Calculated properties

Hf2Co3Ni (R-3m) was studied in r²SCAN, where its unsigned on-site spin magnetic moment (Hf, w/ SOC) equals 0.24 μ_B, its unsigned on-site spin magnetic moment (Co, w/ SOC) equals 1.46 μ_B and its total spin magnetization with SOC equals 3.19 μB per formula unit.
Within r²SCAN+rVV10, CsLiOsCl6 (P312) is found to have an unsigned on-site spin magnetic moment (Os, w/ SOC) of 1.10 μ_B and a total spin magnetization with SOC of 1.86 μB per formula unit.
Within r²SCAN, Fe2Ni9Sn (P4/mmm) is found to have an unsigned on-site spin magnetic moment (Fe, w/ SOC) of 3.22 μ_B and a total spin magnetization with SOC of 11.52 μB per formula unit.
Ta2V4C3S3 (C2/c) was studied in r²SCAN, where its unsigned on-site spin magnetic moment (V, w/ SOC) equals 1.11 μ_B.
Rh2AuIn (Fm-3m) was studied in r²SCAN, where its unsigned on-site spin magnetic moment (Rh, w/ SOC) equals 0.34 μ_B and its total spin magnetization with SOC equals 0.66 μB per formula unit.
Within r²SCAN+U, MnTaO3F (P-1) is found to have an unsigned on-site spin magnetic moment (Mn, w/ SOC) of 4.09 μ_B.
Within r²SCAN+rVV10, Rb4Pu3ZrS8 (R-3m) is found to have an unsigned on-site spin magnetic moment (Pu, w/ SOC) of 4.64 μ_B, an unsigned on-site spin magnetic moment (Zr, w/ SOC) of 0.24 μ_B and a total spin magnetization with SOC of 15.53 μB per formula unit.
Within r²SCAN, Mn2WAl (Fm-3m) is found to have an unsigned on-site spin magnetic moment (Mn, w/ SOC) of 3.23 μ_B, an unsigned on-site spin magnetic moment (W, w/ SOC) of 0.92 μ_B and a total spin magnetization with SOC of 5.17 μB per formula unit.
Tl4NpS4 (C2/m) was studied in r²SCAN+rVV10, where its unsigned on-site spin magnetic moment (Np, w/ SOC) equals 2.78 μ_B and its total spin magnetization with SOC equals 2.87 μB per formula unit.
Within r²SCAN, W2CoIr (P4/mmm) is found to have an unsigned on-site spin magnetic moment (Co, w/ SOC) of 1.01 μ_B.
RbBeTiTe3 (P21/m) was studied in r²SCAN+rVV10, where its unsigned on-site spin magnetic moment (Ti, w/ SOC) equals 0.91 μ_B and its total spin magnetization with SOC equals 1.00 μB per formula unit.
Within r²SCAN, KNpVO6 (C2) is found to have an unsigned on-site spin magnetic moment (Np, w/ SOC) of 0.74 μ_B and a total spin magnetization with SOC of 0.93 μB per formula unit.
Within r²SCAN+U, CoSbAsO6 (P-31c) is found to have an unsigned on-site spin magnetic moment (Co, w/ SOC) of 2.68 μ_B.
K2NpTe3 (C2/m) was studied in r²SCAN+rVV10, where its unsigned on-site spin magnetic moment (Np, w/ SOC) equals 3.12 μ_B.
Ba2Pt3SbO12 (R-3m) was studied in r²SCAN, where its unsigned on-site spin magnetic moment (Pt, w/ SOC) equals 0.25 μ_B and its total spin magnetization with SOC equals 2.56 μB per formula unit.
Within r²SCAN, Ni5Pt2Cu2 (C2/m) is found to have an unsigned on-site spin magnetic moment (Ni, w/ SOC) of 0.79 μ_B, an unsigned on-site spin magnetic moment (Pt, w/ SOC) of 0.27 μ_B and a total spin magnetization with SOC of 4.22 μB per formula unit.
Within r²SCAN, V2FePt (P4/mmm) is found to have an unsigned on-site spin magnetic moment (Fe, w/ SOC) of 1.62 μ_B.
Within r²SCAN+rVV10, Pa2I8Cl (C2/m) is found to have an unsigned on-site spin magnetic moment (Pa, w/ SOC) of 0.38 μ_B and a total spin magnetization with SOC of 0.82 μB per formula unit.
Pd2Pt (I4/mmm) was studied in r²SCAN, where its unsigned on-site spin magnetic moment (Pd, w/ SOC) equals 0.27 μ_B, its unsigned on-site spin magnetic moment (Pt, w/ SOC) equals 0.24 μ_B and its total spin magnetization with SOC equals 0.75 μB per formula unit.
NiPt4Cu (P4/mmm) was studied in r²SCAN, where its unsigned on-site spin magnetic moment (Ni, w/ SOC) equals 1.05 μ_B and its total spin magnetization with SOC equals 1.79 μB per formula unit.
Ir2FeAl (P4/mmm) was studied in r²SCAN, where its unsigned on-site spin magnetic moment (Fe, w/ SOC) equals 3.33 μ_B.
K2PbUCl8 (P2/m) was studied in r²SCAN+U, where its unsigned on-site spin magnetic moment (U, w/ SOC) equals 1.74 μ_B and its total spin magnetization with SOC equals 1.89 μB per formula unit.
Within r²SCAN+rVV10, K2FeGeTe4 (I-42m) is found to have an unsigned on-site spin magnetic moment (Fe, w/ SOC) of 3.42 μ_B and a total spin magnetization with SOC of 3.99 μB per formula unit.
BaU2N4 (Fd-3m) was studied in r²SCAN, where its unsigned on-site spin magnetic moment (U, w/ SOC) equals 0.85 μ_B and its total spin magnetization with SOC equals 1.85 μB per formula unit.